| crystal | symmetry | method | result |
|---|---|---|---|
| PdPtZn2 | Fm-3m | r²SCAN | occupation n_4d per Pd atom 9.6; occupied Pd 4d band centre relative to E_F -3.35 eV; occupation n_5d per Pt atom 9.4; occupied Pt 5d band centre relative to E_F -3.54 eV; occupation n_3d per Zn atom 10; occupied Zn 3d band centre relative to E_F -7.55 eV |
| TlCaRhF6 | Imma | r²SCAN | occupation n_6s per Tl atom 1.9; centre of gravity of the occupied Tl 6s states with respect to the top of the valence band -3.94 eV; occupation n_6p per Tl atom 0.3; centre of gravity of the occupied Tl 6p states with respect to the top of the valence band -4.01 eV; occupation n_4d per Rh atom 7.0; centre of gravity of the occupied Rh 4d states with respect to the top of the valence band -2.03 eV |
| KCuF4 | P2_1/c | r²SCAN | occupation n_3p per K atom 6.0; centre of gravity of the occupied K 3p states with respect to the top of the valence band -9.79 eV; occupation n_3d per Cu atom 8.8; centre of gravity of the occupied Cu 3d states with respect to the top of the valence band -2.37 eV; occupation n_2p per F atom 5.6; centre of gravity of the occupied F 2p states with respect to the top of the valence band -2.38 eV |
| Rb2Zn3(P2O7)2 | P2_1 | r²SCAN | occupation n_4p per Rb atom 6.0; centre of gravity of the occupied Rb 4p states with respect to the top of the valence band -8.35 eV; occupation n_3d per Zn atom 9.9; centre of gravity of the occupied Zn 3d states with respect to the top of the valence band -3.71 eV; occupation n_3p per P atom 1.1; centre of gravity of the occupied P 3p states with respect to the top of the valence band -5.11 eV |
| VIr2Al8 | Immm | r²SCAN | occupation n_3d per V atom 4.2; occupied V 3d band centre relative to E_F -1.54 eV; occupation n_5d per Ir atom 8.2; occupied Ir 5d band centre relative to E_F -3.69 eV; occupation n_3p per Al atom 2.2; occupied Al 3p band centre relative to E_F -4.35 eV |
| Cr2P | P-62m | r²SCAN | occupation n_3d per Cr atom 5.1; occupied Cr 3d band centre relative to E_F -2.21 eV; occupation n_3p per P atom 3.9; occupied P 3p band centre relative to E_F -4.81 eV |
| Ca2YFe4SbO12 | P-1 | r2SCAN+U | occupation n_4d per Y atom 1.1; centre of gravity of the occupied Y 4d states with respect to the top of the valence band -3.13 eV; occupation n_3d per Fe atom 5.7; centre of gravity of the occupied Fe 3d states with respect to the top of the valence band -5.29 eV; occupation n_5s per Sb atom 0.7; centre of gravity of the occupied Sb 5s states with respect to the top of the valence band -8.62 eV |
| LiBa3Ru2O9 | Cmcm | r²SCAN | occupation n_5p per Ba atom 5.9; centre of gravity of the occupied Ba 5p states with respect to the top of the valence band -11.31 eV; occupation n_4d per Ru atom 5.6; centre of gravity of the occupied Ru 4d states with respect to the top of the valence band -4.56 eV; occupation n_2p per O atom 5.0; centre of gravity of the occupied O 2p states with respect to the top of the valence band -2.91 eV |